Formula  Space group  System  Method  Remark  Result
tantalum molybdenum gallium carbide (Ta3MoGa2C2)  P3m1, trigonal  -  GGA-PBEsol  -  volume 14 Å³ per atom
GaCuSi2O6  R3, rhombohedral  -  HSE  -  calculated gap between filled and empty levels 2.435 eV
Ba2ZnO3  C2/c  Au substituting for Zn, 1 in 4  HSE  -  calculated widest gap near the Fermi level 2.345 eV; calculated gap between filled and empty levels 1.621 eV; net spin moment of the cell 1 μB; largest spin moment on one atom 0.362 μB
scandium zirconium antimonide (Sc3ZrSb2)  P-4m2, tetragonal  neutral Zr_{Sb}, supercell of 24 atoms  GGA-PBEsol  -  density of states within about 0.4 eV of the Fermi level 0.913 states/eV per atom
lithium strontium tantalum oxide (Li3SrTa4O12)  Im-3, cubic  Au_{Li}, 1 in every 6 substituted  GGA-PBEsol  -  density of states within about 0.4 eV of the Fermi level 0.143 states/eV per atom
Li-Mg-In compound Li2MgIn  Fm-3m, cubic  -  HSE03  -  density of states within about 0.4 eV of the Fermi level 0.268 states/eV per atom
copper zinc germanide (Cu6Zn5Ge)  P2/m, monoclinic  -  DFT-LDA  doubtful: it includes the strain energy of another functional's geometry  formation energy -0.1 eV per atom
double perovskite NbInSr2O6  P2_1/c, monoclinic  (010) slab, 11.5 Å thick  HISS  -  ionization potential 7.3 eV